First-principles data

1 µm of GaAs, doped to 2e15 cm⁻³ / band-to-band tunnelling in the simulated diode, from HSE06-matched PBE bands / decimal logarithm of the current density due to tunnelling at breakdown -13.2 A/cm²
20-µm-thick 2H-AlGaN2 drift layer doped to 1.2 × 10¹⁶ cm⁻³ / Band-to-band tunnelling model with HSE06 gap and PBE momentum matrix elements / decimal logarithm of the current density due to tunnelling at breakdown -15.5 A/cm²
20 µm of 3C-BP, doped to 2e15 cm⁻³ / VASP (PBE) (remark: an upper limit) / decimal logarithm of the current density due to tunnelling at breakdown -20 A/cm²
6 µm zinc-blende SiC layer doped at 1×10¹⁶ cm⁻³ / Quantum ESPRESSO (PBE) (remark: an upper limit) / decimal logarithm of the current density due to tunnelling at breakdown -20 A/cm²
1-micron GaP layer with 3E16/cm³ doping / VASP (PBE) (remark: an upper limit) / decimal logarithm of the current density due to tunnelling at breakdown -20 A/cm²
wurtzite (2H) BN layer 9 µm thick with a dopant density of 2 × 10^15 cm^-3 / VASP (mBJ) (remark: an upper limit) / decimal logarithm of the current density due to tunnelling at breakdown -20 A/cm²
AlAs (thickness 0.6 um, dopant conc. 2E+15 cm-3) / band-to-band tunnelling in the simulated diode, from HSE06-matched PBE bands (remark: an upper limit) / decimal logarithm of the current density due to tunnelling at breakdown -20 A/cm²
14 µm thick 3C-C layer with a doping concentration of 2 × 10¹⁵ cm⁻³ / Band-to-band tunnelling model with HSE06 gap and PBE momentum matrix elements (remark: an upper limit) / decimal logarithm of the current density due to tunnelling at breakdown -20 A/cm²
Ga4As3P (thickness 0.5 um, dopant conc. 1E+15 cm-3) / band-to-band tunnelling in the simulated diode, from HSE06-matched PBE bands / decimal logarithm of the current density due to tunnelling at breakdown -17.1 A/cm²
Ga2AsP (thickness 2 um, dopant conc. 1E+15 cm-3) / VASP (mBJ) (remark: an upper limit) / decimal logarithm of the current density due to tunnelling at breakdown -20 A/cm²